Computed values

Li3PSe3S (Cm) by hybrid DFT (HSE06) (remark: doubtful: it includes the strain energy of another functional's geometry) => mixing energy relative to Li₃PS₄ and Li₃PSe₄ in the I-42m structure 2.636 meV per atom